1. indium gallium zinc oxide (R3m, rhombohedral), Ti_{In}, ordered model, q = +1, n_def = 1×10²⁰ cm⁻³, without phonon-carrier scattering: r2SCAN + T-matrix and Boltzmann transport (remark: this method missed its lab check on dopants that give free carriers; the defect's scattering is probably a little low; the real, disordered material conducts heat much less well) avg. phonon-defect scattering rate (ΔIFC only, f = 1.5 THz) 0.59 ns⁻¹